First-principles data

DFT-r2SCAN gives a Zn atom (bonded to 4 O; 3.54 Å from the defect) at an O vacancy (charge 0; the missing O was bonded to 1 In, 1 Ga and 1 Zn; nearest metals Zn at 2.2 Å, In at 2.2 Å, Ga at 2.6 Å, Zn at 3.2 Å and Zn at 3.3 Å) in low-density amorphous InGaZnO₄ (5.53 g/cm³) (remark: not checked against measurements; a learned potential made the glass; it may ionize in a larger cell; with the core hole its sign may differ) an initial-state Zn 1s binding-energy shift (relative to its element's mean in the defect-free film) of 0.17 eV and an initial-state Zn 1s binding-energy shift (relative to the same atom without the defect) of 0.05 eV.